Mn3 Ni1 Pt4 (I4/mmm, no. 139) by r2SCAN => average Bader volume of Mn 10.0 Å³, average Bader volume of Ni 10.8 Å³, average Bader volume of Pt 18.3 Å³
Cl6 Os1 Rb1 Tl1 (C2, no. 5) by r2SCAN+rVV10 => average Bader volume of Rb 28.1 Å³, average Bader volume of Tl 32.9 Å³, average Bader volume of Os 13.8 Å³, average Bader volume of Cl 30.5 Å³
Mg4 Ni1 Pt2 (R-3m, no. 166) by r2SCAN => average Bader volume of Mg 6.0 Å³, average Bader volume of Ni 18.0 Å³, average Bader volume of Pt 38.1 Å³
Ta4CuGaC2 (P-6m2) by r2SCAN => average Bader volume of Ta 13.6 Å³, average Bader volume of Cu 17.0 Å³, average Bader volume of Ga 18.5 Å³, average Bader volume of C 10.9 Å³
Fe1 Ni4 (Immm, no. 71) by r2SCAN => average Bader volume of Fe 10.3 Å³, average Bader volume of Ni 10.9 Å³
As1 Bi1 Y2 (R-3m, no. 166) by r2SCAN+rVV10 => average Bader volume of Y 16.5 Å³, average Bader volume of Bi 42.1 Å³, average Bader volume of As 35.3 Å³
Ag1 Au2 Zn2 (P4/mbm, no. 127) by r2SCAN => average Bader volume of Ag 18.5 Å³, average Bader volume of Au 20.2 Å³, average Bader volume of Zn 12.0 Å³
Fe2 Ni8 Pd1 (C2/m, no. 12) by r2SCAN => average Bader volume of Fe 10.3 Å³, average Bader volume of Ni 11.0 Å³, average Bader volume of Pd 14.7 Å³
In1 Ti2 V2 (I4/mmm, no. 139) by r2SCAN => average Bader volume of Ti 13.6 Å³, average Bader volume of V 15.9 Å³, average Bader volume of In 25.0 Å³
Bi1 O3 Sb1 (C2/c, no. 15) by r2SCAN => average Bader volume of Bi 19.3 Å³, average Bader volume of Sb 22.1 Å³, average Bader volume of O 14.9 Å³
Pt1 Sc1 Zn3 (P2_1/m, no. 11) by r2SCAN => average Bader volume of Sc 11.4 Å³, average Bader volume of Pt 23.6 Å³, average Bader volume of Zn 14.8 Å³
Na3Li3CdI8 (R-3m) by r2SCAN+rVV10 => average Bader volume of Na 9.9 Å³, average Bader volume of Li 4.3 Å³, average Bader volume of Cd 18.8 Å³, average Bader volume of I 50.6 Å³
As1 Ce1 La1 O2 (I4mm, no. 107) by r2SCAN => average Bader volume of La 19.7 Å³, average Bader volume of Ce 17.9 Å³, average Bader volume of As 33.9 Å³, average Bader volume of O 12.4 Å³
As3 S1 Sc8 Te4 (R-3m, no. 166) by r2SCAN => average Bader volume of Sc 11.8 Å³, average Bader volume of As 30.9 Å³, average Bader volume of Te 36.7 Å³, average Bader volume of S 27.1 Å³
In16 Pt7 Tb2 (Cmmm, no. 65) by r2SCAN => average Bader volume of Tb 18.1 Å³, average Bader volume of Pt 25.1 Å³, average Bader volume of In 20.7 Å³
C14H22O4 (P-1, no. 2) by r2SCAN+rVV10 => average Bader volume of C 8.8 Å³, average Bader volume of H 6.6 Å³, average Bader volume of O 15.0 Å³
Al2 Ca4 N1 (I4_1/amd, no. 141) by r2SCAN => average Bader volume of Ca 15.3 Å³, average Bader volume of Al 43.0 Å³, average Bader volume of N 20.0 Å³
Ca3 Ce1 P6 Th2 (C2/m, no. 12) by r2SCAN+rVV10 => average Bader volume of Ca 14.0 Å³, average Bader volume of Ce 19.7 Å³, average Bader volume of Th 22.0 Å³, average Bader volume of P 32.7 Å³
Ba3Au4Zn2Al2 (P-3m1) by r2SCAN => average Bader volume of Ba 28.1 Å³, average Bader volume of Au 36.0 Å³, average Bader volume of Zn 21.4 Å³, average Bader volume of Al 13.4 Å³
MnFe2ZnC (P4/mmm) by r2SCAN => average Bader volume of Mn 11.0 Å³, average Bader volume of Fe 11.5 Å³, average Bader volume of Zn 14.4 Å³, average Bader volume of C 9.5 Å³
Ir3 Ni1 (I4/mmm, no. 139) by r2SCAN => average Bader volume of Ni 9.4 Å³, average Bader volume of Ir 14.8 Å³
Au4 Ba1 In3 (P4/mmm, no. 123) by r2SCAN => average Bader volume of Ba 27.3 Å³, average Bader volume of Au 27.5 Å³, average Bader volume of In 21.8 Å³
Al1 Hf2 Zn2 (Cmmm, no. 65) by r2SCAN => average Bader volume of Hf 16.7 Å³, average Bader volume of Zn 17.7 Å³, average Bader volume of Al 17.4 Å³
La2MgPd3Sn4 (P-4m2) by r2SCAN => average Bader volume of La 24.0 Å³, average Bader volume of Mg 6.8 Å³, average Bader volume of Pd 24.0 Å³, average Bader volume of Sn 26.7 Å³